First-principles data

RbYS2 in R-3m by GGA-PBEsol -> elastic-constant Debye temperature T_D 307.6 K
CsCl-type RuTi by GGA-PBEsol -> elastic-constant Debye temperature T_D 501.9 K
L10 PtZn in P4/mmm, at 7.5 GPa by GGA-PBEsol -> elastic-constant Debye temperature T_D 323.3 K
TiIrAl2 in I-4m2 by GGA-PBEsol -> elastic-constant Debye temperature T_D 398.5 K
HfSiC2 in P3m1 by GGA-PBEsol -> elastic-constant Debye temperature T_D 414.1 K
NbCuRhAl in P4mm by GGA-PBEsol -> elastic-constant Debye temperature T_D 454.9 K
Ti2NbMoN4 in Cmmm by GGA-PBEsol -> elastic-constant Debye temperature T_D 718.0 K
ordered Ga0.5Al0.5Sb in P-4m2 by GGA-PBEsol -> elastic-constant Debye temperature T_D 268.0 K
SiGe in P-6m2 by GGA-PBEsol -> elastic-constant Debye temperature T_D 448.9 K
WIr2Ag in P4/mmm by r²SCAN -> elastic-constant Debye temperature T_D 312.7 K
layered alpha-lithium aluminate by GGA-PBEsol -> elastic-constant Debye temperature T_D 922.1 K; vs experimental value: LiAlO2 (phase not stated): Debye temperature = 676 K (calorimetric, low-temperature heat capacity)
CdIn2 in Fm-3m by GGA-PBEsol -> elastic-constant Debye temperature T_D 105.3 K
HfZrCN in P3m1 by GGA-PBEsol -> elastic-constant Debye temperature T_D 563.0 K
B19 MoIr in Pmma by GGA-PBEsol -> elastic-constant Debye temperature T_D 465.4 K
rock-salt NbC in Fm-3m by r²SCAN -> elastic-constant Debye temperature T_D 769.0 K; vs experimental value: Debye temperature = 740 K (NaCl type, from elastic constants)
AlB2-type yttrium diboride in P6/mmm by DFT-LDA -> elastic-constant Debye temperature T_D 813.0 K